Calculated properties

atomistic model 3 of SiO₂ on the (001) surface of silicon, Si dangling bond (backed by three Si) with added F (charge 0; 0.1 Å into the Si from the interface; nearest its centre are F at 0.8 Å, Si at 0.8 Å and Si at 2.7 Å) in a stack by PBEsol on HSE06 geometries (remark: atoms' shifts narrowly missed their lab check; one small model of the interface) -> defect-induced initial-state Si 2p core-level shift for one atom 0.8 Å from the defect center 0.86 eV, defect-induced Si 2p core-level binding energy shift (initial-state approximation, mean of 2 atoms at 2.7 Å from the defect centre) -0.03 eV, defect-induced initial-state Si 2p core-level shift for one atom 2.9 Å from the defect center 0.01 eV, defect-induced initial-state O 1s core-level shift for one atom 3.0 Å from the defect center -0.04 eV, change in O 1s binding energy on introducing the defect (initial-state model, single atom, lower in value of 2 kinds of site 3.2 Å from the defect centre) -0.19 eV, change in O 1s binding energy on introducing the defect (initial-state model, single atom, higher in value of 2 kinds of site 3.2 Å from the defect centre) 0.01 eV